DFT results

TS1 for Al–P cleavage by HCl in the AlP cluster model Al(OH)₂(H₂O)-PH₂ in aqueous solution, 3 further explicit waters, etchant at 1 mol/L, its parts already together, a path on which the metal first binds the new group; at this point: Al-Cl forms / B3LYP-D4/C-PCM / d(Al–P) for the bond to the leaving group 2.348 Å / magnitude of the imaginary vibrational frequency 60 1/cm / bond-forming Al–Cl distance 3.092 Å / angle of the bond being formed to the leaving-group bond 81 degrees